Simulation summary

formula & symmetry & theory & magnetic moment per atom [Bohr magnetons per atom] \\
\hline
Mg2AuSn2 & P-4m2 & DFT-PBEsol & 0.00 \\
ZnNi(CN)4 & Cccm & DFT-r2SCAN & 0.00 \\